Computed values

compound & case & functional & remark & result \\
\hline
interstitial H in amorphous Sn-Zn oxide (Sn:Zn = 1:1) & 18 sampled sites that can trap electrons, Fermi level at the conduction band minimum & DD-PBE0 & a learned potential made the glass; not checked against measurements & proportion of sites with a stable charge of +1 94 %; proportion of sites with a stable charge of -1 6 % \\
H at an interstitial site in amorphous Ga-Zn oxide (Ga:Zn = 1:2 at. ratio) & E$_F$ = E$_C$, 28 sampled sites capable of trapping electrons & DD-PBE0 & a learned potential made the glass & proportion of sites with a stable charge of +1 18 % \\